crystal & space group & theory & remark & result \\
\hline
Sc2Se3 & R-3 & LDA & - & hole effective mass (harmonic mean over directions) 0.266 m_e \\
Sn2TaSb3O12 & P1 & r²SCAN & - & hole effective mass (harmonic mean over directions) 1.487 m_e; maximum zone-centre vibrational frequency of the computational cell 894.8 cm-1; enthalpy of mixing ΔH$_{mix}$ from the C2/c end members SnSb$_{2}$O$_{6}$ and SnTa$_{2}$O$_{6}$ -13.55 meV per atom \\
barium hexafluorotitanate & Cmme & r²SCAN & doubtful & hole effective mass (harmonic mean over directions) 2.392 m_e \\
Sc2InYN4 & C2/m & PBEsol & - & hole effective mass (harmonic mean over directions) 0.542 m_e; Voigt–Reuss–Hill shear modulus 122.4 GPa; Young's modulus (Voigt–Reuss–Hill average) 302.2 GPa; polycrystalline Poisson's ratio ν (Hill average) 0.235; v$_{L}$ (polycrystal) 7.743 km/s \\
BeCdSe$_{2}$ & Cm & mBEEF & - & hole effective mass (harmonic mean over directions) 0.416 m_e \\
LaNbSe$_{4}$ & I4$_{1}$/a & TM & - & hole effective mass (harmonic mean over directions) 0.901 m_e \\
AgAu$_{2}$BrSe$_{3}$Te & Cm & SCAN & - & hole effective mass (harmonic mean over directions) 0.734 m_e \\
H$_{4}$I$_{2}$Rb$_{2}$SSe & Pmm2 & r²SCAN & - & hole effective mass (harmonic mean over directions) 1.100 m_e; maximum zone-centre vibrational frequency of the computational cell 2536 cm-1; enthalpy of mixing ΔH$_{mix}$ from the Pmma end members RbH$_{2}$SeI and RbH$_{2}$SI 0.027 meV per atom \\
Cl$_{6}$PdSr & R$\bar{3}$ & r²SCAN & doubtful & hole effective mass (harmonic mean over directions) 2.687 m_e \\
LuO$_{6}$Sc$_{3}$ & P3m1 & r²SCAN & - & hole effective mass (harmonic mean over directions) 0.912 m_e \\
ClF$_{2}$Li$_{3}$ & P$\bar{3}$m1 & WC & doubtful & hole effective mass (harmonic mean over directions) 0.815 m_e \\
Ga$_{2}$GeO$_{6}$Zn & R3 & HISS+SOC & doubtful & hole effective mass (harmonic mean over directions) 2.388 m_e \\